Calculated properties

Compound  Symmetry  Case  Method  Remark  Result
tetragonal CaLaSe2  #141  S_Se, 1 in 16  r2SCAN meta-GGA  -  density of states within about 0.4 eV of the Fermi level 0.385 states/eV per atom
monoclinic CsHF2  #12  -  HSE06 hybrid DFT  -  calculated band gap 8.1 eV
ScAgGa  -  (100) film, about 9 Å thick ({11-20} on the underlying hexagonal axes), with Au for the outermost Ag  r2SCAN meta-GGA  -  work function 4.5 eV
Pd3AuSn2Sb6  R-3  (0001) surface, 3.8 Å film  r2SCAN meta-GGA  -  density of states within about 0.2 eV of the Fermi level 0.382 states/eV per atom
InSbSSe2  -  ultrathin sheet  HSE12  doubtful  ionization potential 5.9 eV
La3Ni8Au  Cm  neutral La vacancy (next to 3 Au, 1 La and 12 Ni), 36-atom cell, from the pure elements  optB88-vdW  doubtful: it includes the strain energy of another functional's geometry  formation energy 1.2 eV
hexagonal V2NAs  #194  -  PET-OMat-S (machine-learned potential)  -  volume 12 Å³ per atom
Li2RuBr6  P-31m  sheet, 1 layer  r2SCAN+D3(BJ)-ATM  doubtful: the run may have ended in a false, metastable or unconverged electronic or spin state  work function 6.5 eV
rhombohedral GaAlO3  #161  -  MACE-MPA-0 (machine-learned potential)  -  formation energy -2.6 eV per atom
tetragonal TiTaNbRu3  #99  (110) surface plane, 8.6 Å film  DFT (PBEsol)  -  surface energy 2.6 J/m²
orthorhombic Li2SOH2  #31  -  r2SCAN meta-GGA  -  mean electron effective mass 0.73 electron masses
tetragonal CrAu12In3  #123  -  r2SCAN meta-GGA  -  density of states within about 0.4 eV of the Fermi level 0.342 states/eV per atom; spin polarisation near the Fermi level -1.17 %; largest spin moment on one atom 4.025 μB